r2SCAN ΔSCF on r2SCAN+rVV10 geometries predicts that a C atom (in C7H12HfN; bonded to 3 H and N; C-N 1.45 Å) of the adsorbed product of the step O-Hf(C5H5)(NMe2)2* + H2 → O-HfH(C5H5)(NMe2)* + HNMe2 (earlier: HfCp(NMe2)3 binds at O-H and loses NMe2 as HNMe2) on α-cristobalite SiO₂(101) with 4.9 Q³ silanols/nm² (coverage = 0.61/nm2) (remark: not checked against measurements; the product may have lower forms) has a ΔBE(C 1s) vs. C bonded to 3 H and 1 N in HfCp(NMe2)3(g) of 0.24 eV, a ΔBE_initial(C 1s) vs. C bonded to 3 H and N in HfCp(NMe2)3(g) of 0.74 eV and a C 1s XPS shift, final-state part (ref. C bonded to 3 H and 1 N in HfCp(NMe2)3 gas) of -0.50 eV.